Computed values

Li2Mg2NiIrSn2 (space group P-4m2) | r2SCAN meta-GGA | Sn 5p orbital occupancy per atom 3.6 | centre of gravity of the occupied Sn 5p states with respect to the Fermi energy -3.30 eV
TlGdP2Se6 (space group P21) | r2SCAN+rVV10 | P 3p orbital occupancy per atom 3.0 | Se 4p orbital occupancy per atom 4.4 | occupied Se 4p band center relative to the valence band maximum -2.54 eV
NiRhTe4 (space group P2/m) | r2SCAN+rVV10 | Te 5p orbital occupancy per atom 4.1 | centre of gravity of the occupied Te 5p states with respect to the Fermi energy -3.42 eV
La2MnRh3P4 (space group P-4m2) | r2SCAN meta-GGA | Rh 4d orbital occupancy per atom 8.3 | centre of gravity of the occupied Rh 4d states with respect to the Fermi energy -3.15 eV | P 3p orbital occupancy per atom 3.6 | centre of gravity of the occupied P 3p states with respect to the Fermi energy -4.21 eV
YCuAuGe2 (space group I-4m2) | r2SCAN meta-GGA | Ge 4s orbital occupancy per atom 1.4 | centre of gravity of the occupied Ge 4s states with respect to the Fermi energy -9.64 eV | Ge 4p orbital occupancy per atom 3.2 | centre of gravity of the occupied Ge 4p states with respect to the Fermi energy -3.96 eV
Ag2AlGeTe4 (space group Pmn21) | r2SCAN+rVV10 | Ag 4d orbital occupancy per atom 9.9 | centre of gravity of the occupied Ag 4d states with respect to the Fermi energy -4.33 eV | Al 3p orbital occupancy per atom 1.9 | Ge 4s orbital occupancy per atom 1.7 | centre of gravity of the occupied Ge 4s states with respect to the Fermi energy -8.48 eV | Ge 4p orbital occupancy per atom 2.2
SrYPuO6 (space group P-31c) | r2SCAN+U | Y 4d orbital occupancy per atom 1.1 | occupied Y 4d band center relative to the valence band maximum -2.16 eV | Pu 6d orbital occupancy per atom 1.6 | occupied Pu 6d band center relative to the valence band maximum -3.07 eV | Pu 5f orbital occupancy per atom 4.7 | occupied Pu 5f band center relative to the valence band maximum -1.72 eV
Ti2TaNb2B6 (space group Cmmm) | r2SCAN meta-GGA | Ti 3d orbital occupancy per atom 2.9 | centre of gravity of the occupied Ti 3d states with respect to the Fermi energy -2.16 eV | Ta 5d orbital occupancy per atom 3.9 | centre of gravity of the occupied Ta 5d states with respect to the Fermi energy -4.21 eV | Nb 4d orbital occupancy per atom 4.1 | centre of gravity of the occupied Nb 4d states with respect to the Fermi energy -2.69 eV